Within r2SCAN+U, K2AgFeF6 (Fm-3m, no. 225) is found to have an electron density of states mass of 49 m_e, an effective density of conduction states at 300 K of 8.6e+21 per cm³, a distance to the next conduction band of its spin of 0.00 eV, a hole mass of 1.7 m_e, a hole density of states mass of 3.0 m_e and an effective density of valence states at 300 K of 1.3e+20 per cm³.
NaMg4As3 (R-3m) was studied in r2SCAN, where its electron density of states mass equals 0.31 m_e, its effective density of conduction states at 300 K equals 4.3e+18 per cm³, its distance to the next conduction band equals 0.85 eV, its hole mass equals 1.1 m_e, its hole density of states mass equals 2.0 m_e and its effective density of valence states at 300 K equals 7.1e+19 per cm³.